crystal	space group	system	functional	remark	electron affinity [eV]	experiment
(010)-oriented SnSi6C surface	Cm	5.5 Å film	HSEsol	-	4.80	-
(010)-oriented SrSnS2 surface	P2_1/m	10.4 Å film	r2SCAN	-	3.11	-
(100)-oriented AuTlS2 surface	P4/mbm	3.7 Å film	r²SCAN+SOC	-	4.64	-
(100)-oriented β-SrHfS3 surface	-	10.6 Å film	r²SCAN+D3(BJ)+SOC	-	4.36	-
Sn2PtS5Se	-	neutral missing sulfur atom (VS) (site 3 of 5) in a sheet, 27-atom cell	optB88-vdW	doubtful	4.86	-
(11-20)-oriented Al5As3Sb2 surface	R3m	4.1 Å film	LDA	-	3.93	-
(110)-oriented MgCN2 surface	I-42d	12.6 Å film	r2SCAN	doubtful: the cells may differ in a second way, such as a distortion that only some of them made, so their differences needn't come from the stated change	1.96	-
(100)-oriented Mg2CdS2Se surface	Cmc2_1	12.3 Å film	optB86b-vdW	-	3.74	-
MgSiPAs	-	(010) thin film, about 8 Å thick ({110} on the underlying tetragonal axes), with Bi for the outermost As	PBEsol	-	4.08	-
(100)-oriented K3OBr surface	P4/mbm	7.3 Å film	r²SCAN+D3(BJ)-ATM	-	0.68	-
(100)-oriented Cs2IrFCl5 surface	I4mm	3.6 Å film	HSE06	-	5.09	-
(001)-oriented SrYCuSe3 surface	P2_1/m	8.7 Å film	HSE06	-	3.04	-
(001)-oriented YAgSe2 surface	P2_12_12_1	6.8 Å film	HSE03	-	3.76	-
(11-20)-oriented ZnTe surface	P6_422	5.0 Å film	PBEsol	-	3.81	ZnTe (cubic, F-43m): electron affinity 3.53 eV (298 K)
Hf3TiSe8	R-3m	freestanding sheet, 2 layers	r²SCAN+rVV10	-	5.33	-
VOF3	P2_1/c	freestanding sheet, 1 layer	HISS	-	5.64	-
(100)-oriented K2MnI5 surface	I4mm	12.5 Å film	r2SCAN	-	5.67	-
KLi2Sb	-	(010) film, about 14 Å thick (on the ordered crystal's own axes), with In for the outermost Li	PBEsol	-	3.45	-
(110)-oriented RbScO2 surface	I-42d	6.3 Å film	HISS	-	1.24	-
(100)-oriented AgZnPO4 surface	I-4	10.2 Å film	r2SCAN	-	4.63	-
CsTl2NbTe4	I-42m	(100) surface, 20.5 Å film	SCAN+rVV10	-	3.91	-
UO2F2	R-3m	freestanding sheet, 3 layers	HISS+SOC	-	5.05	-
(110)-oriented alpha-ThCl4 surface	-	9.1 Å film	HISS+SOC	-	3.54	-
(100)-oriented NaHgPS4 surface	I-4	15.9 Å film	HLE17	doubtful: the cells may differ in a second way, such as a distortion that only some of them made, so their differences needn't come from the stated change	4.29	-